Computed values

When C22H30N2O12 (P-1) is calculated with r²SCAN+rVV10, the electron density of states mass is 6.4 m_e, the effective density of conduction states at 300 K is 4e+20 per cm³, the distance to the next conduction band is 0.24 eV, the hole mass is 43 m_e, the hole density of states mass is 17 m_e and the effective density of valence states at 300 K is 1.8e+21 per cm³.